First-principles data

We ran LDA on ordered AlP0.5As0.5 [R3m, no. 160] and found that its ΔEf is -0.53 eV/atom. When BaZrPI [R3m, no. 160] is calculated with HSE06 (remark: doubtful: it includes the strain energy of another functional's geometry), the ΔEf is -1.18 eV/atom.